formula, space group, functional, remark, mean electron effective mass [electron masses]
orthorhombic CsNbS3, Amm2, r2SCAN meta-GGA, doubtful: it relaxed to a cell whose proportions differ from the given one's by over 8%, 0.67
cubic Fr2AgGaF6, Fm-3m, mTASK, -, 0.52
rhombohedral Sc2InAlN4, R3m, r2SCAN meta-GGA, -, 0.48
cubic CaZnGa4O8, F-43m, WC, -, 0.24
BaSrTe2, R3m, GLLB-SC, -, 0.50
tetragonal Sr2Li2SSeF2, P4mm, r2SCAN meta-GGA, -, 0.52
rhombohedral NaScTiPbO6, R3, r²SCAN+rVV10, -, 1.02
orthorhombic Li2MgBrCl3, Amm2, HSE06 hybrid DFT, -, 0.37
rhombohedral Ba2AgN, R3m, r2SCAN meta-GGA, -, 0.28
tetragonal AgGaGeSe4, I-4, r2SCAN meta-GGA, -, 0.18
tetragonal GaBF4, I-42m, r2SCAN meta-GGA, -, 0.86
trigonal Tl2AgRhH6, P-3m1, DFT (PBEsol), -, 0.46
Mg3BN3, P63/m, TASK, -, 0.35
tetragonal CuMg2AlS4, I-4, TASK, doubtful, 0.49
tetragonal Sr3La2O6, I4/mmm, DFT (PBEsol), -, 0.40
YTl2BiS4, P2/m, r2SCAN meta-GGA, -, 0.25